First-principles data

When monoclinic beryllium tin fluoride BeSnF6 [P21/c] is calculated with r²SCAN+rVV10, the E_f is -3.0 eV atom⁻¹.
We ran r²SCAN+rVV10 on LuBi2O4I [P4/mmm] and found that its theoretical density is 9.11 g/cc, its E_hull (compound itself excluded from the hull) is -41 meV atom⁻¹ and its cohesive energy (E_coh) is 4.94 eV atom⁻¹.
When rhombohedral bismuth tin selenide Bi2SnSe4 [R-3m] is calculated with r²SCAN+rVV10 (remark: without LO-TO splitting), the highest phonon wavenumber at q = 0 (without LO–TO splitting) is 179 cm⁻¹.
We ran DFT (r2SCAN) on hexagonal ScBC [P-6m2] and found that its theoretical density is 4.20 g/cc, its cohesive energy (E_coh) is 6.61 eV atom⁻¹ and its N(EF) is 0.094 per eV per atom.
We ran a learned potential, which relaxed it where DFT didn't on trigonal Re2GeB2 [P-3m1] and found that its volume V from ML-potential-only geometry optimization is 11.43 Å^3/atom, its E_form (relaxed and evaluated with an ML potential) is -0.079 eV atom⁻¹ and its energy above hull after MLIP-only relaxation is 178 meV atom⁻¹.
We ran hybrid DFT (HSE06) on orthorhombic PbBiO2I [Cmcm] and found that its calculated min. direct gap is 3.39 eV, its theoretical density is 8.36 g/cc and its E_hull (compound itself excluded from the hull) is -44 meV atom⁻¹.
We ran DFT (r2SCAN) on trigonal ordered CaAgSb0.5As0.5 [P3m1] and found that its E_f is -0.8 eV atom⁻¹.
When tetragonal hafnium copper silicide HfCu2Si2 [I4/mmm] (wavelength: 633, thickness: 10) is calculated with PBEsol, for the best-conducting or the mean polarisation (remark: above a zero of ε1 at 0.87 eV that is too damped to count), the lowest plasmon energy ħω_p (highest-conductivity or averaged polarization) is 18.53 eV.
We ran r²SCAN+rVV10 on cubic Li2ZnGa intermetallic [F-43m] and found that its lowest plasma energy ħω_p over all polarisations is 7.43 eV, its solar absorptivity of a planar surface is 26 %, its −Re(ε)/Im(ε) at a wavelength of 555 nm is 1.26, its reflectance (555 nm) is 53 %, its daylight transmittance at a film thickness of 10 nm is 83 % and its 555 nm reflectivity contrast between light polarizations is 0 points.
When Li2NiN [P6/mmm] is calculated with r²SCAN+rVV10 (remark: the magnetic order is undecided), the net magnetization is 0.0 μB/atom.
We ran DFT (PBE) on LaSn [P4/mmm] and found that its calculated E_gap is 0.0 eV.
When ZrNbC2 [P63/mmc] is calculated with DFT (PBEsol), the atomic volume is 12 Å^3/atom.
We ran r²SCAN+rVV10 on triclinic Lu(BrO3)(OH)2 [P1] and found that its theoretical density is 5.41 g/cc and its cohesive energy (E_coh) is 4.15 eV atom⁻¹.
When orthorhombic Ba2Pb intermetallic [Pnma] is calculated with a learned potential, Reuss's bound at 300 K, on a structure that the potential relaxed and DFT didn't, the Reuss bulk modulus at room temperature from a machine-learning interatomic potential is 19.8 GPa.
When orthorhombic ordered TaPtGa0.5Al0.5 [Pmmn] is calculated with hybrid DFT (HSE06), the E_f is -0.7 eV atom⁻¹.
When monoclinic thallium telluride Tl2Te3 [Cc] is calculated with DFT (r2SCAN), the electronic contribution to the dielectric constant is 18.29.
When CaMgSb [I4/mmm] is calculated with r²SCAN+rVV10, the E_f is -0.9 eV atom⁻¹.
We ran HSE06+D3 on monoclinic KPS2 [C2/c] and found that its calculated min. direct gap is 2.07 eV and its theoretical density is 2.05 g/cc.
When CsScI3 [P63/mmc] is calculated with r²SCAN+rVV10, the lowest plasma energy ħω_p over all polarisations is 0.85 eV, the solar absorptivity of a planar surface is 83 % and the −Re(ε)/Im(ε) at a wavelength of 633 nm is 0.00.
When orthorhombic PtGeS3 [Pmma] is calculated with HSE06+D3, the calculated E_gap is 1.6 eV.
We ran hybrid DFT (HSE06) on rhombohedral strontium nickel zirconium oxide Sr2NiZrO6 [R-3] and found that its calculated E_gap is 2.3 eV.
When tetragonal palladium tin tungsten sulfide Pd2SnWS4 [I-42m] is calculated with hybrid DFT (HSE06), the calculated E_gap is 0.5 eV.
We ran r²SCAN+rVV10 on rhombohedral potassium tin sulfide K3SnS3 [R-3] and found that its atomic volume is 30 Å^3/atom.
We ran r²SCAN, for one domain at 0 K on orthorhombic TlBi3O4Br2 [Amm2] and found that its absolute value of the piezoelectric charge constant d33 along the c axis is 15.1 pC/N.